Ga4Ir2Sc(0001) surface (R-3m), thickness t = 13.8 Å
functional: HSE06
remark: doubtful: it includes the strain energy of another functional's geometry
surface energy per unit area: 1.47 J m-2